Computed values

When BiS2 (bismuth disulfide) (C2/m, no. 12) is calculated with HSE06, the calculated min. direct gap is 1.91 eV. We ran HSE06 on LiGaWMo2O8 (Cm) and found that its calculated min. direct gap is 2.90 eV, its bandgap calculated with spin–orbit coupling (SOC) is 2.79 eV, its crystal density is 6.80 g/cc and its formation energy ΔEcp relative to the most competing phases is 57 meV atom⁻¹. When SeO2 (selenium dioxide) (P41212, no. 92) is calculated with HSE06, the calculated min. direct gap is 3.88 eV and the bandgap calculated with spin–orbit coupling (SOC) is 3.85 eV. We ran HSE06 on Ba3Sb2 (tribarium diantimonide) (Fddd, no. 70) and found that its calculated min. direct gap is 1.00 eV, its crystal density is 3.85 g/cc and its formation energy ΔEcp relative to the most competing phases is 131 meV atom⁻¹. When TlAgBi2Te4 (R-3m, no. 166) is calculated with r2SCAN+rVV10, the calculated min. direct gap is 0.76 eV. We ran PBE0 on HfO2 (hafnium oxide) (I4/m, no. 87) and found that its calculated min. direct gap is 7.04 eV, its crystal density is 6.88 g/cc and its formation energy ΔEcp relative to the most competing phases is 218 meV atom⁻¹. Measurements on HfO2 (phase not stated) find a smallest direct gap of 5.9 eV and a density of 10.1 g/cm³. We ran r2SCANh on AuScS2 (Pnma, no. 62) and found that its calculated min. direct gap is 2.41 eV, its bandgap calculated with spin–orbit coupling (SOC) is 2.27 eV, its crystal density is 6.11 g/cc and its formation energy ΔEcp relative to the most competing phases is 64 meV atom⁻¹. When Ba5Bi6O18 (R-3, no. 148) is calculated with r2SCAN, the calculated min. direct gap is 0.45 eV. When Cs5GeSbAs2 (Pnma) is calculated with HSE06, the calculated min. direct gap is 0.95 eV, the crystal density is 4.18 g/cc and the formation energy ΔEcp relative to the most competing phases is 0 meV atom⁻¹. We ran HSE06 on Tl2CdSnTe4 (I-42m, no. 121) and found that its calculated min. direct gap is 1.10 eV and its bandgap calculated with spin–orbit coupling (SOC) is 0.89 eV. We ran r2SCAN+U on orthorhombic lanthanum ferrite (Pnma, no. 62) and found that its calculated min. direct gap is 2.69 eV. When Pr3HfAs2F7 (P-3m1, no. 164) is calculated with HSE06 (remark: 4f levels left out), the calculated min. direct gap is 1.35 eV. We ran r2SCAN+U on AgPb2Cu2V3O12 (I41/a, no. 88) and found that its calculated min. direct gap is 1.49 eV. We ran HSE06 on Na2PdH4 (P4/mmm) and found that its calculated min. direct gap is 1.83 eV. When patrónite (vanadium tetrasulfide) is calculated with HSE06, the calculated min. direct gap is 2.63 eV. Measurements on VS4 (C2/c) find a band gap of 1.0 eV (approximate). We ran HSE06 on La2Al2TeSe5 (Amm2, no. 38) and found that its calculated min. direct gap is 0.87 eV.